First-principles data

Formula, Method, Shortest rhodium-rhodium bond from adsorbate to surface [angstrom], "d(I_ads–Rh_surf), shortest [angstrom]", Adsorbate Rh–I bond length [angstrom]
RhI adsorbed on the Rh (111) facet, rev-vdW-DF2, 2.46, 2.67, 2.68